Simulation summary

DFT (r2SCAN) predicts that ZrAgPdAu in Pmmm has a ρ of 11.60 g/cm^3, a mean nearest-neighbour distance of 2.828 Å, a lattice constant a of 3.196 Å, a b-axis length of 4.665 Å, a lattice constant c of 4.824 Å and an average distance from the Ag site to its 12 nearest neighbors of 2.999 Å.

PET-MAD-S 1.6 (machine-learned potential) gives BaAu2GeSe4 in I222 an arithmetic mean of the Voigt and Reuss shear moduli of 10.93 GPa, an E_Hill of 29.48 GPa, a ν_VRH of 0.349, a v_L (polycrystal) of 2.627 km s⁻¹, an aggregate shear-wave velocity V_S of 1.265 km s⁻¹ and a Debye temperature from elastic constants of 139.5 K.

PET-OMat-S (machine-learned potential) gives TaNbRu3 in Cmcm an arithmetic mean of the Voigt and Reuss shear moduli of 68.71 GPa, an E_Hill of 186.7 GPa, a highest Gamma-point phonon wavenumber of the calculated cell of 251.1 cm⁻¹, an enthalpy of mixing ΔH_mix from the I4/mmm end members Ta2Ru3 and Nb2Ru3 of 0.814 meV/atom, a ν_VRH of 0.359 and a v_L (polycrystal) of 5.094 km s⁻¹.

DFT (r2SCAN) gives MgHg3S2SeTe in Cm an average distance between Hg and its 4 nearest neighbours of 2.665 Å and an average distance between Mg and its 4 nearest neighbours of 2.605 Å.